Compound  Symmetry  Theory  Remark  Energy of mixing from PdTe2 and HfTe2 in the P-3m1 structure [meV/atom]
hafnium palladium telluride (HfPd2Te6)  R-3  PET-OMAD-S (machine-learned potential)  doubtful: the cell and its end members may not have kept one structure  122.2